Simulation summary

| Crystal | System | Functional | Remark | Log10 of the net rate per site in s⁻¹, ignoring competing reactions (150 °C) | Log10 of the net rate per site in s⁻¹, ignoring competing reactions (250 °C) | Log10 of the net rate per site in s⁻¹, ignoring competing reactions (350 °C) | Log10 of the net rate per site in s⁻¹, ignoring competing reactions (450 °C) |
|---|---|---|---|---|---|---|---|
| amorphous SiO$_2$ surface with an OH density of 4.1 nm⁻² | reaction O-H* + SiMe(NMe2)3 → O-SiMe(NMe2)2* + HNMe2 (SiMe(NMe2)3 = tris(dimethylamino)(methyl)silane), 1.45 nm² surface unit cell, gas-phase pressure of 10 Pa | transition-state theory on HSE06-D3(BJ)//r²SCAN+rVV10 | r2SCAN+rVV10 missed its lab check on sticking probabilities; one patch of a glass that a learned potential made; the slab has a lower form | -1.0 | -1.6 | -2.0 | -2.3 |